Calculated properties

compound; space group; system; theory; substitutional energy [eV]
trigonal selenium; P3_121, #152; As on a lattice site, 1 in 27; PBE+D3(BJ); 0.24